Calculated properties

Q: What does r²SCAN+rVV10 give for Ir2SiO7 (#88)?
A: The formation energy is -1.33 eV/atom.

Task: estimate the r²SCAN result for WCu (P4/nmm).
Answer: net spin moment 0.00 μ_B/atom

Task: estimate the r²SCAN+rVV10 result for Hf3P2S3 (P2/m).
Answer: formation energy -1.49 eV/atom

Task: estimate the r²SCAN+rVV10 result for CuPtSe2 (#12).
Answer: formation energy -0.21 eV/atom

Task: estimate the HSE result for Sr3BiMnFeTa2O12 (Cc).
Answer: theoretical VBM–CBM gap 2.08 eV

Q: What does r²SCAN+rVV10 give for Ca7Pm5Tl2Sn2N4 (#10)?
A: The G-modulus is 50.8 GPa and the tensile modulus is 122 GPa.

Task: estimate the r²SCAN result for pyrite-type osmium ditelluride.
Answer: net spin moment 0.00 μ_B/atom

Q: What does r²SCAN give for LiMgPdSn-type MnFeCoGe(331) surface?
A: The surface energy γ is 1.93 J m⁻².

Task: estimate the r²SCAN result for NbCrCo2 (#63) (without spin polarization).
Answer: ρ_calc 8.90 g/cc, cohesive energy (E_coh) 4.60 eV/atom and electronic DOS g(E_F) 1.375 per eV per atom

Task: estimate the r²SCAN result for NaMoRe2O6 (#2).
Answer: volume per atom 11.0 Å^3/atom

Q: What does r²SCAN give for BaGa5Si3 (C2/m)?
A: The net spin moment is 0.00 μ_B/atom.

Q: What does PBEsol+DMFT at 600 K give for VSi2N4 (P63/mmc) (double counting: following, bands: pbesol, kelvin: 600)?
A: The smaller of the magnetic-ion shares of the valence and conduction band edge states in DMFT, taken as 0 when no gap exists or a wide band sets it is 0.00 %.

Task: estimate the r²SCAN result for CoRu (#194).
Answer: bulk modulus K 250 GPa

Task: estimate the r²SCAN+rVV10 result for MnS (manganese sulfide) (#166).
Answer: largest site-resolved magnetic moment 4.01 Bohr magnetons, μ_0M_s 0.00 T and magnetic energy difference ΔE = E_other − E_FM (lowest-energy other order) -281.5 meV per magnetic atom
Measurements on MnS (α, Fm-3m) find an ordered moment of 5 μB (for Mn, 4.2 K).

Q: What does r²SCAN+rVV10 give for half-Heusler LiMgBi(110) surface?
A: The surface energy γ is 0.58 J m⁻².

Q: What does r²SCAN+rVV10 give for Ni2HfZrS6 (#43)?
A: The volume per atom is 19.0 Å^3/atom.

Task: estimate the r²SCAN+rVV10 result for AlSnAsO4 (#11).
Answer: formation energy -2.03 eV/atom

Task: estimate the r²SCAN result for Sn3Ge2 (#5).
Answer: formation energy 0.05 eV/atom

Q: What does r²SCAN give for Sc6MnNi (#160)?
A: The ρ_calc is 3.69 g/cc, the energy relative to competing phases is 84 meV/atom, the cohesive energy (E_coh) is 4.08 eV/atom and the electronic DOS g(E_F) is 0.85 per eV per atom.

Task: estimate the r²SCAN result for YCoC2 (#38).
Answer: ρ_calc 5.98 g/cc, energy relative to competing phases -58 meV/atom, cohesive energy (E_coh) 6.39 eV/atom and electronic DOS g(E_F) 0.35 per eV per atom

Q: What does r²SCAN give for La7Be3B39 (#146) (remark: metallic, and in good metals electrons carry most of the heat)?
A: The Debye-averaged speed of sound is 5.59 km s⁻¹, the maximum sound velocity over all directions is 10.00 km s⁻¹, the minimum sound velocity over all directions is 4.25 km s⁻¹, the longitudinal acoustic impedance of the polycrystalline aggregate is 38.8 MRayl and the Cahill–Watson–Pohl κ_L,min at T = 300 K is 1.55 W/mK.

Q: What does r²SCAN+rVV10 give for SnGeO4 (#14)?
A: The ρ_calc is 6.69 g/cc, the energy relative to competing phases is 34 meV/atom and the cohesive energy (E_coh) is 5.05 eV/atom.

Task: estimate the r²SCAN result for FeGa2Ge (#36).
Answer: volume per atom 14.7 Å^3/atom

Task: estimate the HSE result for Cu3Rh2Ir6PS16 (#121).
Answer: tensile modulus 103 GPa, G-modulus 38 GPa and volumetric elastic modulus 106 GPa

Task: estimate the r²SCAN+U+rVV10 result for FeTa2WO6F6 (R-3).
Answer: volume per atom 13.6 Å^3/atom

Task: estimate the r²SCAN+rVV10 result for ScIn5S4 (C2/m).
Answer: ρ_calc 5.03 g/cc, energy relative to competing phases 27 meV/atom, cohesive energy (E_coh) 3.86 eV/atom and electronic DOS g(E_F) 0.14 per eV per atom

Q: What does r²SCAN give for Nb4VN5 (#194)?
A: The G-modulus is 223 GPa and the tensile modulus is 542 GPa.

Q: What does HSE give for BaV3O8 (P21/m)?
A: The E (HSE06) is 81 GPa, the elastic shear modulus μ at the HSE06 level is 31 GPa and the volumetric elastic modulus is 66 GPa.

Task: estimate the DD-RSH-CAM with spin-orbit coupling result for ZnGa2GeP4 (I-4).
Answer: theoretical VBM–CBM gap 1.74 eV

Task: estimate the HSE result for AlMoO3 (#148).
Answer: theoretical E_g^dir 2.89 eV

Q: What does PET-MAD, harmonic, on a structure that the potential relaxed and DFT didn't give for Ga8Si (#13)?
A: The lowest zone-center optical phonon frequency (MLIP, imaginary shown as negative) is 24 cm^-1, the highest zone-centre mode wavenumber from an ML force field neglecting LO/TO splitting is 516 cm^-1, the MLIP-predicted frequency of the softest cell-doubling mode (negative for an unstable mode) is 12 cm^-1, the largest imaginary phonon frequency from a machine-learning potential (given as negative, 0 if none) is 0 cm^-1, the upper limit of the phonon spectrum predicted by an ML potential is 516 cm^-1 and the mean phonon frequency ⟨ω⟩ (MLIP) is 154 cm^-1.

Task: estimate the r²SCAN result for Ba2Sr2Mn2TaSbO11F(112) surface (#80).
Answer: surface energy γ 0.90 J m⁻²